1. amorphous TiO2 with 4.1 OH per nm², HfCl4 adsorbed on a full inhibitor layer of butylphosphonic acid (bound by BuPO3H2 + OH* → PC4H10O3* + H2O; 3.4 per nm²), less one molecule per cell,, 1.46 nm² cell: transition-state theory on rev-vdW-DF2//r²SCAN+rVV10 (remark: not checked against measurements; a better pose may have been missed; one patch of a glass that a learned potential made; the reference layer relaxed to a lower form; with estimated vibrations) Arrhenius activation energy of molecular desorption at 250 °C 1.16 eV, log10 k_des (k_des in s⁻¹) for desorption of the intact molecule at 150 °C 3.3, log10 k_des (k_des in s⁻¹) for desorption of the intact molecule at 250 °C 6.0, log10 k_des (k_des in s⁻¹) for desorption of the intact molecule at 350 °C 7.8
2. AlH2Br adsorbed on Mo(110): optB88-vdW//rev-vdW-DF2 (remark: the same calculation in rev-vdW-DF2 missed its lab check; some starts fell apart, so it may be short-lived) adsorption energy, with more negative values meaning stronger binding -3.05 eV, formation energy, ΔE_form, using solid Al, HBr gas and H2 gas as references -3.42 eV
3. La–Al co-doped polar o-phase ZrO2 (Pca2_1) with La on 3.12% and Al on 3.12% of cation sites, compensated by vacancies on 1.56% of O sites, stress-free, one quasi-random Zr30LaAlO63 cell, uniform polarization reversal through the tetragonal structure: r²SCAN (remark: not checked against measurements) switching barrier E_b 22.8 meV per formula unit, E_reversed − E_initial (dopants fixed in place) 15.5 meV per formula unit, P_s along c (ΔP/2) 45.1 μC/cm2
4. Al (Fm-3m), cleavage through a sheet of Ge on Al sites in the (111) plane, 3.63 Ge per nm² or 1 per 4 primitive cells of the plane, neutral cell, cut between atomic planes 2.30 Å apart: r²SCAN rigid separation energy in the large-separation limit 1.649 J/m²
5. SiH2N(CH3)2 adsorbed on Sc/Si-terminated ScSi(010) (axes c < a < b): rev-vdW-DF2 (remark: this method missed its lab check; the program warned about an electronic state) energy of formation from CH4(g), NH3(g), SiH4(g) and H2(g) 0.13 eV
6. N at the Mo(110)/α-quartz SiO2(0001) coincidence interface with O-terminated SiO2, one solute atom per 1.19 nm², matched at 17:6 surface cells, rotated by 4.7°, SiO2 strained by -0.9% and -4.3%: r²SCAN (remark: not checked against measurements; an idealized interface, with no sites tried inside the SiO2; the partner has distorted; the conductor would break within itself first; the fracture surfaces are metastable; the bare oxygen-rich face may have a lower form) free-surface segregation energy from an interstitial site in bulk Mo (negative if bound), solute on the Mo fracture surface -3.05 eV
7. the gas-phase reaction Si(CH3)2(N(CH3)2)2 + SiH(NH2)3 → SiH(CH3)2(N(CH3)2) + Si(NH2)3(N(CH3)2), second reactant: a molecular model of a hydride on nitride; surface modeled: silicon nitride: transition-state theory with Eckart tunneling on PBE0-D3(BJ)//ωB97X-D3(BJ) (remark: not checked against measurements) log₁₀[k_∞(100 °C)/(cm³ molec⁻¹ s⁻¹)] -29.6, log₁₀[k_∞(200 °C)/(cm³ molec⁻¹ s⁻¹)] -26.9, log₁₀[k_∞(300 °C)/(cm³ molec⁻¹ s⁻¹)] -25.2, log₁₀[k_∞(400 °C)/(cm³ molec⁻¹ s⁻¹)] -23.9
8. Si(100)-(2×1):H with one H per dimer Si, ordered monolayer of the alkene C20H40 (Si-H* + R-CH=CH2 → Si-CH2CH2R*, R = octadecyl), 3.38 molecules per nm², 2 per cell: optB88-vdW on rev-vdW-DF2 geometries (remark: not checked against measurements) grafting energy per molecule from the vapour onto the ungrafted surface (favourable when negative) -3.53 eV
9. decomposition SiH2Cl* → SiHCl* + H* over Si-terminated PtSi(011), indexed with b < a < c: r²SCAN+rVV10//rev-vdW-DF2 (remark: the same calculation in rev-vdW-DF2 missed its lab check) reaction barrier measured from the adsorbed reactant 0.54 eV
10. amorphous multicomponent oxide with In, Ga and Zn cations in a mole ratio of 1:1:4, Ga atom (bonded to 4 O; to 5 O without the defect; 2.01 Å from the defect) at an O vacancy (charge 0; the missing O was bonded to 1 In, 1 Ga and 1 Zn; nearest metals In at 1.9 Å, Zn at 2.0 Å, Ga at 2.0 Å, Zn at 3.2 Å and Zn at 3.3 Å): r²SCAN (remark: not checked against measurements; a learned potential made the glass; it may ionize in a larger cell; with the core hole its sign may differ) Ga 1s binding energy shift in the initial-state approximation, relative to the Ga mean in the pristine film 0.44 eV, defect-induced initial-state shift in the Ga 1s binding energy of the same atom 0.47 eV
11. the gas-phase reaction SiMe2(NMe2)2 → SiMe(NMe2)2 + Me: ωB97M-V//PBE0-D3(BJ) bond dissociation enthalpy (BDE) at 298 K 394.1 kJ mol⁻¹, Gibbs energy change on reaction at 298 K and 1 bar 343 kJ mol⁻¹, Gibbs energy change on reaction at 500 K and 1 bar 307 kJ mol⁻¹, Gibbs energy change on reaction at 700 K and 1 bar 272 kJ mol⁻¹
12. gaseous SnH(vinyl)⁻, doublet, anion of: hydrido(vinyl)tin: ωB97X-D3(BJ) net Hirshfeld charge on the Sn atom -0.39 e, partial charge (Hirshfeld) of the lone H on central Sn -0.20 e, Hirshfeld charge of the vinyl ligand -0.42 e, Sn Hirshfeld spin population 0.84, Hirshfeld atomic spin population of the lone hydrogen atom on the central tin 0.03, Hirshfeld spin on the vinyl (C2H3) fragment 0.13
13. Sb in place of one Si atom 3.0 Å below the Co/Si-terminated CoSi(100) surface: rev-vdW-DF2 Sb height above the topmost atoms of the clean surface -2.88 Å, off-centre displacement of the antimony atom 0.10 Å, closest antimony–cobalt contact distance 2.41 Å, closest antimony–silicon contact distance 2.77 Å, atoms-in-molecules (AIM) charge of antimony 0.39 e, maximum displacement of the host atoms 0.30 Å
14. substitutional Hf at a top-layer Si site of the Si-terminated CoSi2(111) surface: rev-vdW-DF2 (remark: this method missed its lab check on pure metals; the thin clean slab is slightly more stable with its upper planes slid) E_f(Hf_Si) with respect to solid Hf and Si 0.26 eV, segregation energy ΔE_seg referenced to a like site 6.1 Å beneath the surface (negative values favour this site) -0.11 eV
15. amorphous Si:H at 10 at.% H concentration (cell composition H12Si108), one H2 molecule, at one cell's bottleneck, in a ring of 7 Si atoms, centred 1.97 Å from the nearest atom of the undisturbed glass, closest contact H to Si 1.94 Å, at the transition state: r²SCAN+rVV10 (remark: a learned potential made the glass; for the intact gas, which may also react with the glass) Bader charge q_mol of the molecule -0.17 e, intramolecular bond length 0.781 Å, max. glass-atom displacement 0.17 Å, E_strain (glass) 0.20 eV
16. third transition state in the aqueous cleavage of the Ge-O bond of Ge(OH)3-OH by HF with H3O⁺, 3 further explicit waters, etchant at 1 mol/L, its parts already together, associative path; at this point: Ge-O breaks: B3LYP-D4/C-PCM length of the Ge–O bond to the leaving group 2.838 Å, magnitude of the imaginary vibrational frequency 102 cm-1